DFT results

## TiMoN2 [R-3m]
DFT-PBE results
a-axis lattice constant: 3.008 Å
unit-cell parameter c: 15.09 Å
theoretical density: 7.240 g/cm^3
average nearest-neighbor distance: 2.123 Å
smallest first-neighbour distance of titanium: 2.101 Å
longest Ti bond length in the first coordination shell: 2.101 Å

## orthorhombic HfNb3O8 [Cmmm, orthorhombic]
DFT-PBEsol results
a-axis lattice constant: 6.825 Å
lattice parameter b: 6.902 Å
unit-cell parameter c: 6.046 Å
theoretical density: 6.824 g/cm^3
average nearest-neighbor distance: 2.033 Å